First-principles data

r2SCAN meta-GGA run on tetragonal AsSU [P4/nmm] finished: abs. cross section per particle volume (small sphere in water, 400–700 nm) = 20 μm²/μm³, abs. cross section per particle volume (small sphere in water, 700–1350 nm) = 4.9 μm²/μm³
r2SCAN meta-GGA run on Ta7V6 [R-3m] finished: abs. cross section per particle volume (small sphere in water, 400–700 nm) = 9.8 μm²/μm³, abs. cross section per particle volume (small sphere in water, 700–1350 nm) = 3.2 μm²/μm³
r2SCAN meta-GGA run on monoclinic AsC2S3Sc6 [C2/m] finished: abs. cross section per particle volume (small sphere in water, 400–700 nm) = 10 μm²/μm³, abs. cross section per particle volume (small sphere in water, 700–1350 nm) = 3.9 μm²/μm³
r2SCAN meta-GGA run on orthorhombic Ca3Ge4Pt4 [Immm] finished: abs. cross section per particle volume (small sphere in water, 400–700 nm) = 16 μm²/μm³, abs. cross section per particle volume (small sphere in water, 700–1350 nm) = 7.4 μm²/μm³
r2SCAN meta-GGA run on ZrTiCSe [P-6m2] finished: abs. cross section per particle volume (small sphere in water, 400–700 nm) = 18 μm²/μm³, abs. cross section per particle volume (small sphere in water, 700–1350 nm) = 6.3 μm²/μm³
r2SCAN meta-GGA run on monoclinic AuGa2Pd [C2/m] finished: abs. cross section per particle volume (small sphere in water, 400–700 nm) = 18 μm²/μm³, abs. cross section per particle volume (small sphere in water, 700–1350 nm) = 5.4 μm²/μm³
r2SCAN+rVV10 run on Ca2IrGa [R3m] finished: abs. cross section per particle volume (small sphere in water, 400–700 nm) = 25 μm²/μm³, abs. cross section per particle volume (small sphere in water, 700–1350 nm) = 13 μm²/μm³
r2SCAN meta-GGA run on tetragonal Al2CrIr2NiTi2 [P-4m2] finished: abs. cross section per particle volume (small sphere in water, 400–700 nm) = 9.6 μm²/μm³, abs. cross section per particle volume (small sphere in water, 700–1350 nm) = 4.0 μm²/μm³
r2SCAN meta-GGA run on tetragonal CoGeTa4 [P4/mcc] finished: abs. cross section per particle volume (small sphere in water, 400–700 nm) = 9.9 μm²/μm³, abs. cross section per particle volume (small sphere in water, 700–1350 nm) = 4.0 μm²/μm³
r2SCAN meta-GGA run on cubic CNi2W4 [Fd-3m] finished: abs. cross section per particle volume (small sphere in water, 400–700 nm) = 10 μm²/μm³, abs. cross section per particle volume (small sphere in water, 700–1350 nm) = 3.8 μm²/μm³
r2SCAN meta-GGA run on cubic S8Sc6Y [Fm-3m] finished: abs. cross section per particle volume (small sphere in water, 400–700 nm) = 22 μm²/μm³, abs. cross section per particle volume (small sphere in water, 700–1350 nm) = 23 μm²/μm³
r2SCAN meta-GGA run on orthorhombic Co4FeZn [Cmmm] finished: abs. cross section per particle volume (small sphere in water, 400–700 nm) = 15 μm²/μm³, abs. cross section per particle volume (small sphere in water, 700–1350 nm) = 5.1 μm²/μm³
r2SCAN meta-GGA run on orthorhombic AlNi3Y3 [Cmcm] finished: abs. cross section per particle volume (small sphere in water, 400–700 nm) = 19 μm²/μm³, abs. cross section per particle volume (small sphere in water, 700–1350 nm) = 5.6 μm²/μm³
r2SCAN meta-GGA run on tetragonal GaPt5Sn [P4/mmm] finished: abs. cross section per particle volume (small sphere in water, 400–700 nm) = 13 μm²/μm³, abs. cross section per particle volume (small sphere in water, 700–1350 nm) = 3.4 μm²/μm³
r2SCAN+rVV10 run on Ba4InP4 [P42/nmc] finished: abs. cross section per particle volume (small sphere in water, 400–700 nm) = 8.7 μm²/μm³, abs. cross section per particle volume (small sphere in water, 700–1350 nm) = 4.1 μm²/μm³
r2SCAN meta-GGA run on half-Heusler AuPbY finished: abs. cross section per particle volume (small sphere in water, 400–700 nm) = 13 μm²/μm³, abs. cross section per particle volume (small sphere in water, 700–1350 nm) = 2.0 μm²/μm³
r2SCAN meta-GGA run on orthorhombic BiHf3 [Cmcm] finished: abs. cross section per particle volume (small sphere in water, 400–700 nm) = 12 μm²/μm³, abs. cross section per particle volume (small sphere in water, 700–1350 nm) = 5.2 μm²/μm³
r2SCAN meta-GGA run on tetragonal AsGeNi2Sr [I4mm] finished: abs. cross section per particle volume (small sphere in water, 400–700 nm) = 23 μm²/μm³, abs. cross section per particle volume (small sphere in water, 700–1350 nm) = 8.9 μm²/μm³
r2SCAN meta-GGA run on filled skutterudite Fe4LaP12 finished: abs. cross section per particle volume (small sphere in water, 400–700 nm) = 4.4 μm²/μm³, abs. cross section per particle volume (small sphere in water, 700–1350 nm) = 0.75 μm²/μm³
r2SCAN meta-GGA run on Yb4Ni6Al23 [C2/m] finished: abs. cross section per particle volume (small sphere in water, 400–700 nm) = 11 μm²/μm³, abs. cross section per particle volume (small sphere in water, 700–1350 nm) = 4.3 μm²/μm³
r2SCAN meta-GGA run on tetragonal AlSnV4 [P4/mmm] finished: abs. cross section per particle volume (small sphere in water, 400–700 nm) = 8.2 μm²/μm³, abs. cross section per particle volume (small sphere in water, 700–1350 nm) = 2.4 μm²/μm³
r2SCAN meta-GGA run on tetragonal CrGeRh2 [I4/mmm] finished: abs. cross section per particle volume (small sphere in water, 400–700 nm) = 9.0 μm²/μm³, abs. cross section per particle volume (small sphere in water, 700–1350 nm) = 2.1 μm²/μm³
r2SCAN meta-GGA run on BaAg2Sn [R-3m] finished: abs. cross section per particle volume (small sphere in water, 400–700 nm) = 26 μm²/μm³, abs. cross section per particle volume (small sphere in water, 700–1350 nm) = 5.3 μm²/μm³
r2SCAN meta-GGA run on orthorhombic Ca2CuInRh [Imm2] finished: abs. cross section per particle volume (small sphere in water, 400–700 nm) = 24 μm²/μm³, abs. cross section per particle volume (small sphere in water, 700–1350 nm) = 8.0 μm²/μm³